Simulation summary

Task: estimate the LAK + Boltzmann transport with a constant relaxation time result for AuCaIn (Pnma) (structure optimized with r2SCAN, axes chosen so that c > a > b) (remark: the same calculation in r2SCAN missed its lab check on Hall coefficients for a constant mean free path).
Answer: ordinary R_H (B ∥ a, B → 0, 295 K) 3.41 ×10⁻¹⁰ m³/C, ordinary R_H at 295 K (H ∥ b, low-field limit, negative if electron-like) -5.63 ×10⁻¹⁰ m³/C, weak-field ordinary Hall constant at 295 K for a c-axis field (positive if hole-like) -2.76 ×10⁻¹⁰ m³/C and ordinary Hall effect (OHE) coefficient averaged over orientations at 295 K (weak field, negative for electrons) -1.66 ×10⁻¹⁰ m³/C

Task: estimate the r²SCAN with spin–orbit coupling + Boltzmann transport with a constant mean free path result for Al4C5Zr2 (R-3m) (geometry optimized at the r²SCAN level) (remark: the same calculation in r2SCAN missed its lab check; so anisotropic that a polycrystal's value can lie far from the mean).
Answer: ordinary R_H (B ∥ a, B → 0, 295 K) 15.7 ×10⁻¹⁰ m³/C, weak-field ordinary Hall constant at 295 K for a c-axis field (positive if hole-like) -2.96 ×10⁻¹⁰ m³/C and ordinary Hall effect (OHE) coefficient averaged over orientations at 295 K (weak field, negative for electrons) 9.51 ×10⁻¹⁰ m³/C

Q: What does HSE06 + Boltzmann transport with a constant relaxation time give for GeOsTi (Ima2) (r2SCAN-relaxed structure, c < a < b) (remark: the same calculation in r2SCAN missed its lab check on Hall coefficients for a constant mean free path; the mean Hall coefficient's sign depends on the scattering that is assumed; so anisotropic that a polycrystal's value can lie far from the mean)?
A: The ordinary R_H (B ∥ a, B → 0, 295 K) is -10.1 ×10⁻¹⁰ m³/C, the ordinary R_H at 295 K (H ∥ b, low-field limit, negative if electron-like) is 10.6 ×10⁻¹⁰ m³/C, the weak-field ordinary Hall constant at 295 K for a c-axis field (positive if hole-like) is 2.69 ×10⁻¹⁰ m³/C and the ordinary Hall effect (OHE) coefficient averaged over orientations at 295 K (weak field, negative for electrons) is 1.05 ×10⁻¹⁰ m³/C.

Q: What does PBEsol + Boltzmann transport with a constant mean free path give for CaF2-type NiSi2 (geometry optimized at the r²SCAN level) (remark: the same calculation in r2SCAN missed its lab check; the mean Hall coefficient's sign depends on the scattering that is assumed)?
A: The ordinary low-field Hall coefficient R_H at 295 K (negative for electrons) is -0.661 ×10⁻¹⁰ m³/C.

Task: estimate the HSE06 + Boltzmann transport with a constant relaxation time result for Ca2GePd3 (R-3m) (geometry optimized at the r²SCAN level) (remark: the same calculation in r2SCAN missed its lab check on Hall coefficients for a constant mean free path; a component's sign depends on the scattering that is assumed).
Answer: ordinary R_H (B ∥ a, B → 0, 295 K) -1.99 ×10⁻¹⁰ m³/C, weak-field ordinary Hall constant at 295 K for a c-axis field (positive if hole-like) -1.74 ×10⁻¹⁰ m³/C and ordinary Hall effect (OHE) coefficient averaged over orientations at 295 K (weak field, negative for electrons) -1.91 ×10⁻¹⁰ m³/C

Q: What does PBEsol + Boltzmann transport with a constant relaxation time give for Au2Si2Y (I4/mmm) (geometry optimized at the r²SCAN level) (remark: the same calculation in r2SCAN missed its lab check on Hall coefficients for a constant mean free path)?
A: The ordinary R_H (B ∥ a, B → 0, 295 K) is 1.97 ×10⁻¹⁰ m³/C, the weak-field ordinary Hall constant at 295 K for a c-axis field (positive if hole-like) is 1.19 ×10⁻¹⁰ m³/C and the ordinary Hall effect (OHE) coefficient averaged over orientations at 295 K (weak field, negative for electrons) is 1.71 ×10⁻¹⁰ m³/C.

Task: estimate the HSE06 + Boltzmann transport with a constant mean free path result for Cu4Si4Y3 (Immm) (r²SCAN geometry, a < b < c setting) (remark: the same calculation in r2SCAN missed its lab check; so anisotropic that a polycrystal's value can lie far from the mean).
Answer: ordinary R_H (B ∥ a, B → 0, 295 K) 2.17 ×10⁻¹⁰ m³/C, ordinary R_H at 295 K (H ∥ b, low-field limit, negative if electron-like) 7.59 ×10⁻¹⁰ m³/C, weak-field ordinary Hall constant at 295 K for a c-axis field (positive if hole-like) 11.7 ×10⁻¹⁰ m³/C and ordinary Hall effect (OHE) coefficient averaged over orientations at 295 K (weak field, negative for electrons) 7.16 ×10⁻¹⁰ m³/C

Q: What does r²SCAN with spin–orbit coupling + Boltzmann transport with a constant mean free path give for AgBiCa (P63/mmc) (geometry optimized at the r²SCAN level) (remark: the same calculation in r2SCAN missed its lab check; without dispersion, so weakly bound layers or chains may lie too far apart; its Fermi surface is small, so slight doping could change this greatly; the mean Hall coefficient's sign depends on the scattering that is assumed; so anisotropic that a polycrystal's value can lie far from the mean)?
A: The ordinary R_H (B ∥ a, B → 0, 295 K) is -154 ×10⁻¹⁰ m³/C, the weak-field ordinary Hall constant at 295 K for a c-axis field (positive if hole-like) is -74.3 ×10⁻¹⁰ m³/C and the ordinary Hall effect (OHE) coefficient averaged over orientations at 295 K (weak field, negative for electrons) is -127 ×10⁻¹⁰ m³/C.

Q: What does LAK + Boltzmann transport with a constant relaxation time give for Cu2Sn2Y (P4/nmm) (geometry optimized at the r²SCAN level) (remark: the same calculation in r2SCAN missed its lab check on Hall coefficients for a constant mean free path)?
A: The ordinary R_H (B ∥ a, B → 0, 295 K) is 2.13 ×10⁻¹⁰ m³/C, the weak-field ordinary Hall constant at 295 K for a c-axis field (positive if hole-like) is 1.36 ×10⁻¹⁰ m³/C and the ordinary Hall effect (OHE) coefficient averaged over orientations at 295 K (weak field, negative for electrons) is 1.87 ×10⁻¹⁰ m³/C.

Task: estimate the r²SCAN with spin–orbit coupling + Boltzmann transport with a constant mean free path result for AsNb3Te3 (P63/m) (geometry optimized at the r²SCAN level) (remark: the same calculation in r2SCAN missed its lab check; so anisotropic that a polycrystal's value can lie far from the mean).
Answer: ordinary R_H (B ∥ a, B → 0, 295 K) -21.4 ×10⁻¹⁰ m³/C, weak-field ordinary Hall constant at 295 K for a c-axis field (positive if hole-like) -25.8 ×10⁻¹⁰ m³/C and ordinary Hall effect (OHE) coefficient averaged over orientations at 295 K (weak field, negative for electrons) -22.9 ×10⁻¹⁰ m³/C

Q: What does r²SCAN + Boltzmann transport with a constant relaxation time give for BaZn5 (Cmcm) (DFT structure at the r2SCAN level, a axis longest and c shortest) (remark: this method missed its lab check on Hall coefficients for a constant mean free path)?
A: The ordinary R_H (B ∥ a, B → 0, 295 K) is 5.96 ×10⁻¹⁰ m³/C, the ordinary R_H at 295 K (H ∥ b, low-field limit, negative if electron-like) is 2.11 ×10⁻¹⁰ m³/C, the weak-field ordinary Hall constant at 295 K for a c-axis field (positive if hole-like) is -1.89 ×10⁻¹⁰ m³/C and the ordinary Hall effect (OHE) coefficient averaged over orientations at 295 K (weak field, negative for electrons) is 2.06 ×10⁻¹⁰ m³/C.

Task: estimate the HSE06 + Boltzmann transport with a constant mean free path result for La3Sn5 (Cmcm) (structure optimized with r2SCAN, axes chosen so that c > a > b) (remark: the same calculation in r2SCAN missed its lab check).
Answer: ordinary R_H (B ∥ a, B → 0, 295 K) -6.63 ×10⁻¹⁰ m³/C, ordinary R_H at 295 K (H ∥ b, low-field limit, negative if electron-like) -11.9 ×10⁻¹⁰ m³/C, weak-field ordinary Hall constant at 295 K for a c-axis field (positive if hole-like) -3.78 ×10⁻¹⁰ m³/C and ordinary Hall effect (OHE) coefficient averaged over orientations at 295 K (weak field, negative for electrons) -7.45 ×10⁻¹⁰ m³/C

Task: estimate the r²SCAN with spin–orbit coupling + Boltzmann transport with a constant relaxation time result for Cd2Hg (I4/mmm) (geometry optimized at the r²SCAN level) (remark: the same calculation in r2SCAN missed its lab check on Hall coefficients for a constant mean free path; the mean Hall coefficient's sign depends on the scattering that is assumed).
Answer: ordinary R_H (B ∥ a, B → 0, 295 K) -0.536 ×10⁻¹⁰ m³/C, weak-field ordinary Hall constant at 295 K for a c-axis field (positive if hole-like) -1.16 ×10⁻¹⁰ m³/C and ordinary Hall effect (OHE) coefficient averaged over orientations at 295 K (weak field, negative for electrons) -0.745 ×10⁻¹⁰ m³/C

Q: What does r²SCAN with spin–orbit coupling + Boltzmann transport with a constant relaxation time give for Sn3Ti2 (Cmce) (at the r2SCAN equilibrium geometry, lattice constants ordered a < c < b) (remark: the same calculation in r2SCAN missed its lab check on Hall coefficients for a constant mean free path; the mean Hall coefficient's sign depends on the scattering that is assumed; so anisotropic that a polycrystal's value can lie far from the mean)?
A: The ordinary R_H (B ∥ a, B → 0, 295 K) is -2.12 ×10⁻¹⁰ m³/C, the ordinary R_H at 295 K (H ∥ b, low-field limit, negative if electron-like) is -4.56 ×10⁻¹⁰ m³/C, the weak-field ordinary Hall constant at 295 K for a c-axis field (positive if hole-like) is -14.5 ×10⁻¹⁰ m³/C and the ordinary Hall effect (OHE) coefficient averaged over orientations at 295 K (weak field, negative for electrons) is -7.06 ×10⁻¹⁰ m³/C.

Q: What does LAK + Boltzmann transport with a constant relaxation time give for AgLuSi (P-62m) (geometry optimized at the r²SCAN level) (remark: the same calculation in r2SCAN missed its lab check on Hall coefficients for a constant mean free path; so anisotropic that a polycrystal's value can lie far from the mean)?
A: The ordinary R_H (B ∥ a, B → 0, 295 K) is -45.7 ×10⁻¹⁰ m³/C, the weak-field ordinary Hall constant at 295 K for a c-axis field (positive if hole-like) is 62.8 ×10⁻¹⁰ m³/C and the ordinary Hall effect (OHE) coefficient averaged over orientations at 295 K (weak field, negative for electrons) is -9.57 ×10⁻¹⁰ m³/C.

Q: What does r²SCAN with spin–orbit coupling + Boltzmann transport with a constant relaxation time give for Pd2Zn (Pnma) (structure optimized with r2SCAN, axes chosen so that c > a > b) (remark: the same calculation in r2SCAN missed its lab check on Hall coefficients for a constant mean free path)?
A: The ordinary R_H (B ∥ a, B → 0, 295 K) is -3.09 ×10⁻¹⁰ m³/C, the ordinary R_H at 295 K (H ∥ b, low-field limit, negative if electron-like) is -1.48 ×10⁻¹⁰ m³/C, the weak-field ordinary Hall constant at 295 K for a c-axis field (positive if hole-like) is 0.533 ×10⁻¹⁰ m³/C and the ordinary Hall effect (OHE) coefficient averaged over orientations at 295 K (weak field, negative for electrons) is -1.34 ×10⁻¹⁰ m³/C.

Q: What does HSE06 + Boltzmann transport with a constant mean free path give for antiperovskite AlCLa3 (geometry optimized at the r²SCAN level) (remark: the same calculation in r2SCAN missed its lab check)?
A: The ordinary low-field Hall coefficient R_H at 295 K (negative for electrons) is 1.52 ×10⁻¹⁰ m³/C.

Q: What does r²SCAN with spin–orbit coupling + Boltzmann transport with a constant mean free path give for Nb2Te3 (C2/m) (r2SCAN-relaxed structure, b < c < a) (remark: the same calculation in r2SCAN missed its lab check; without dispersion, so weakly bound layers or chains may lie too far apart; the mean Hall coefficient's sign depends on the scattering that is assumed; so anisotropic that a polycrystal's value can lie far from the mean)?
A: The ordinary Hall effect (OHE) coefficient averaged over orientations at 295 K (weak field, negative for electrons) is 6.56 ×10⁻¹⁰ m³/C.

Task: estimate the r²SCAN + Boltzmann transport with a constant relaxation time result for β-HPd (geometry optimized at the r²SCAN level) (remark: this method missed its lab check on Hall coefficients for a constant mean free path; the lattice has imaginary phonons at 295 K in one or more functionals).
Answer: ordinary low-field Hall coefficient R_H at 295 K (negative for electrons) -0.737 ×10⁻¹⁰ m³/C

Task: estimate the HSE06 + Boltzmann transport with a constant relaxation time result for PdSiTi (Pnma) (structure optimized with r2SCAN, axes chosen so that c > a > b) (remark: the same calculation in r2SCAN missed its lab check on Hall coefficients for a constant mean free path; a component's sign depends on the scattering that is assumed).
Answer: ordinary R_H (B ∥ a, B → 0, 295 K) 3.52 ×10⁻¹⁰ m³/C, ordinary R_H at 295 K (H ∥ b, low-field limit, negative if electron-like) 69.5 ×10⁻¹⁰ m³/C, weak-field ordinary Hall constant at 295 K for a c-axis field (positive if hole-like) -29.4 ×10⁻¹⁰ m³/C and ordinary Hall effect (OHE) coefficient averaged over orientations at 295 K (weak field, negative for electrons) 14.5 ×10⁻¹⁰ m³/C

Task: estimate the LAK + Boltzmann transport with a constant mean free path result for Sb2Zr (Pnnm) (r2SCAN-relaxed structure, c < a < b) (remark: the same calculation in r2SCAN missed its lab check; the mean Hall coefficient's sign depends on the scattering that is assumed; so anisotropic that a polycrystal's value can lie far from the mean).
Answer: ordinary R_H (B ∥ a, B → 0, 295 K) 20.2 ×10⁻¹⁰ m³/C, ordinary R_H at 295 K (H ∥ b, low-field limit, negative if electron-like) 18.6 ×10⁻¹⁰ m³/C, weak-field ordinary Hall constant at 295 K for a c-axis field (positive if hole-like) -46.9 ×10⁻¹⁰ m³/C and ordinary Hall effect (OHE) coefficient averaged over orientations at 295 K (weak field, negative for electrons) -2.70 ×10⁻¹⁰ m³/C

Task: estimate the PBEsol + Boltzmann transport with a constant relaxation time result for LaRu2Ge2 (I4/mmm) (r2SCAN structure) (remark: the same calculation in r2SCAN missed its lab check on Hall coefficients for a constant mean free path; so anisotropic that a polycrystal's value can lie far from the mean).
Answer: ordinary R_H (B ∥ a, B → 0, 295 K) 3.33 ×10⁻¹⁰ m³/C, weak-field ordinary Hall constant at 295 K for a c-axis field (positive if hole-like) 4.66 ×10⁻¹⁰ m³/C and ordinary Hall effect (OHE) coefficient averaged over orientations at 295 K (weak field, negative for electrons) 3.77 ×10⁻¹⁰ m³/C

Q: What does PBEsol + Boltzmann transport with a constant mean free path give for Sn2Zr (Fddd) (r²SCAN geometry, a < b < c setting) (remark: the same calculation in r2SCAN missed its lab check; the mean Hall coefficient's sign depends on the scattering that is assumed)?
A: The ordinary R_H (B ∥ a, B → 0, 295 K) is 2.43 ×10⁻¹⁰ m³/C, the ordinary R_H at 295 K (H ∥ b, low-field limit, negative if electron-like) is 1.57 ×10⁻¹⁰ m³/C, the weak-field ordinary Hall constant at 295 K for a c-axis field (positive if hole-like) is 0.738 ×10⁻¹⁰ m³/C and the ordinary Hall effect (OHE) coefficient averaged over orientations at 295 K (weak field, negative for electrons) is 1.58 ×10⁻¹⁰ m³/C.

Task: estimate the r²SCAN + Boltzmann transport with a constant mean free path result for Nb3S6Sn (P6322) (geometry optimized at the r²SCAN level) (remark: this method missed its lab check; so anisotropic that a polycrystal's value can lie far from the mean).
Answer: ordinary R_H (B ∥ a, B → 0, 295 K) 8.30 ×10⁻¹⁰ m³/C, weak-field ordinary Hall constant at 295 K for a c-axis field (positive if hole-like) 15.5 ×10⁻¹⁰ m³/C and ordinary Hall effect (OHE) coefficient averaged over orientations at 295 K (weak field, negative for electrons) 10.7 ×10⁻¹⁰ m³/C

Q: What does LAK + Boltzmann transport with a constant mean free path give for Pt2Sn3 (P63/mmc) (r2SCAN structure) (remark: the same calculation in r2SCAN missed its lab check; so anisotropic that a polycrystal's value can lie far from the mean)?
A: The ordinary R_H (B ∥ a, B → 0, 295 K) is 0.871 ×10⁻¹⁰ m³/C, the weak-field ordinary Hall constant at 295 K for a c-axis field (positive if hole-like) is 1.09 ×10⁻¹⁰ m³/C and the ordinary Hall effect (OHE) coefficient averaged over orientations at 295 K (weak field, negative for electrons) is 0.945 ×10⁻¹⁰ m³/C.

Task: estimate the PBEsol + Boltzmann transport with a constant relaxation time result for LuNi4P2 (P42/mnm) (geometry optimized at the r²SCAN level) (remark: the same calculation in r2SCAN missed its lab check on Hall coefficients for a constant mean free path).
Answer: ordinary R_H (B ∥ a, B → 0, 295 K) 4.07 ×10⁻¹⁰ m³/C, weak-field ordinary Hall constant at 295 K for a c-axis field (positive if hole-like) 8.59 ×10⁻¹⁰ m³/C and ordinary Hall effect (OHE) coefficient averaged over orientations at 295 K (weak field, negative for electrons) 5.58 ×10⁻¹⁰ m³/C

Task: estimate the LAK + Boltzmann transport with a constant mean free path result for antiperovskite AlCY3 (geometry optimized at the r²SCAN level) (remark: the same calculation in r2SCAN missed its lab check; its Fermi surface is small, so slight doping could change this greatly).
Answer: ordinary low-field Hall coefficient R_H at 295 K (negative for electrons) -141 ×10⁻¹⁰ m³/C

Q: What does r²SCAN + Boltzmann transport with a constant mean free path give for CaGaGe (P63/mmc) (geometry optimized at the r²SCAN level) (remark: this method missed its lab check; the mean Hall coefficient's sign depends on the scattering that is assumed; the bands' parts of the mean Hall coefficient nearly cancel, so unequal scattering could change even its sign; so anisotropic that a polycrystal's value can lie far from the mean)?
A: The ordinary R_H (B ∥ a, B → 0, 295 K) is -14.3 ×10⁻¹⁰ m³/C, the weak-field ordinary Hall constant at 295 K for a c-axis field (positive if hole-like) is 19.4 ×10⁻¹⁰ m³/C and the ordinary Hall effect (OHE) coefficient averaged over orientations at 295 K (weak field, negative for electrons) is -3.05 ×10⁻¹⁰ m³/C.

Q: What does r²SCAN + Boltzmann transport with a constant relaxation time give for IrPdB (Fdd2) (r2SCAN structure, axes c < a < b) (remark: this method missed its lab check on Hall coefficients for a constant mean free path)?
A: The ordinary R_H (B ∥ a, B → 0, 295 K) is -4.01 ×10⁻¹⁰ m³/C, the ordinary R_H at 295 K (H ∥ b, low-field limit, negative if electron-like) is -0.450 ×10⁻¹⁰ m³/C, the weak-field ordinary Hall constant at 295 K for a c-axis field (positive if hole-like) is 2.47 ×10⁻¹⁰ m³/C and the ordinary Hall effect (OHE) coefficient averaged over orientations at 295 K (weak field, negative for electrons) is -0.664 ×10⁻¹⁰ m³/C.

Q: What does PBEsol + Boltzmann transport with a constant relaxation time give for AlCu3 (Pmmn) (at the r2SCAN equilibrium geometry, lattice constants ordered a < c < b) (remark: the same calculation in r2SCAN missed its lab check on Hall coefficients for a constant mean free path)?
A: The ordinary R_H (B ∥ a, B → 0, 295 K) is 1.34 ×10⁻¹⁰ m³/C, the ordinary R_H at 295 K (H ∥ b, low-field limit, negative if electron-like) is 0.073 ×10⁻¹⁰ m³/C, the weak-field ordinary Hall constant at 295 K for a c-axis field (positive if hole-like) is 0.189 ×10⁻¹⁰ m³/C and the ordinary Hall effect (OHE) coefficient averaged over orientations at 295 K (weak field, negative for electrons) is 0.533 ×10⁻¹⁰ m³/C.

Q: What does PBEsol + Boltzmann transport with a constant mean free path give for Ca4Pd4Si3 (C2/c) (r2SCAN structure, axes b < c < a) (remark: the same calculation in r2SCAN missed its lab check)?
A: The ordinary Hall effect (OHE) coefficient averaged over orientations at 295 K (weak field, negative for electrons) is 1.69 ×10⁻¹⁰ m³/C.

Q: What does r²SCAN + Boltzmann transport with a constant relaxation time give for CaPtSi (P21/c) (structure optimized with r2SCAN, axes chosen so that c > a > b) (remark: this method missed its lab check on Hall coefficients for a constant mean free path; a component's sign depends on the scattering that is assumed)?
A: The ordinary Hall effect (OHE) coefficient averaged over orientations at 295 K (weak field, negative for electrons) is 7.27 ×10⁻¹⁰ m³/C.